At the WC level, Pt2Pd2GeSn in Pmmm shows a density of states within about 0.4 eV of the Fermi energy of 0.294 states/eV per atom.